Simulation summary

Rh2O3 (R-3c, #167) / PBE0 / net magnetic moment: 0.00 μB per atom
CaSbO2Cl (P21/m) / DFT-HSE06 / computed band gap: 4.35 eV
MoSeS (P-3m1) / strained cells' levels (r2SCAN, without spin-orbit coupling) / electrons' deformation potential: 2.2 eV
CaGaN (P4/nmm, #129) / DFT-r2SCAN / density: 4.32 g/cm³ / energy above competing phases: -14 meV/atom / cohesive energy: 4.10 eV/atom / states at Fermi level: 0.14 per eV per atom [experiment: CaGaN (phase not stated): density 4.29 g/cm³ (tetragonal)]
NbCrGe (P-62m), (20-21) surface, no spin / DFT-PBEsol / surface energy: 2.41 J/m²
Zr6C3O2 (C2/m) / DFT-r2SCAN / density: 6.74 g/cm³ / energy above competing phases: -25 meV/atom / cohesive energy: 7.38 eV/atom / states at Fermi level: 0.27 per eV per atom
V6GeC3 (P2_1/m, #11) / DFT-r2SCAN / formation energy: -0.50 eV per atom
GdPd5Al2 (I4/mmm), (114) surface / DFT-r2SCAN / work function: 4.37 eV